First-principles data

Formula & Symmetry & Method & N(E) within ~0.2 eV of E$_F$ [states/eV per atom] \\
\hline
Ru7Ir3 & P-6m2 & r²SCAN & 0.840 \\